Calculated properties

| Formula | System | Functional | Remark | Gibbs free energy barrier at 25 °C (largest rise from the reactants or any preceding minimum) [kJ mol⁻¹] |
|---|---|---|---|---|
| Si–H oxidation reaction between Si(OH)₂F-H and H₂O₂ in water | 3 additional explicit waters, etchant concentration 1 mol L⁻¹, via a stepwise oxidation mechanism, not the lowest route located | LC-ωPBE-D3(BJ)/SMD//B3LYP-D4 | this method missed its lab check | 124.8 |
| splitting of the silicon model compound Si(OH)₃-SiH₃ at the Si-Si bond by HF in water | extra explicit waters: 6, etchant: 1 M, mechanism: associative, path: alternative to the lowest found | PBE0-D3(BJ)/SMD//B3LYP-D4 | this method missed its lab check | 75.2 |